Simulation summary

## clean (111) surface of platinum, surface Pt atom (bonded to 9 Pt, and to As of the adsorbate; 0.1 Å above the adsorbate-free surface's top heavy atom) beside intact adsorbed AsH3, areal coverage of 0.94 per square nanometer
PBEsol ΔSCF on r2SCAN+rVV10 geometries results
remark: its lab check passed, but had no case like this; at best metastable, as a reacted form is lower
binding energy of the Pt 4f7/2 photoemission line (zero at the Fermi level, calibrated using one measured line): 71.55 eV
ΔE_B(Pt 4f7/2) relative to the substrate line: 0.49 eV

## clean (110) surface of NiAl, Pt atom (in a molecule with no bond to the surface; bonded to 8 C) of intact adsorbed Pt(MeCp)Me3, areal coverage of 1.08 per square nanometer
r2SCAN ΔSCF on r2SCAN+rVV10 geometries results
remark: its lab check passed, but had no case like this; its calibration, in a metal, may not carry over; a charge-transfer final state, so the main line may lie higher; less sure for a transition metal in a compound
binding energy of the Pt 4f7/2 photoemission line (zero at the Fermi level, calibrated using one measured line): 73.52 eV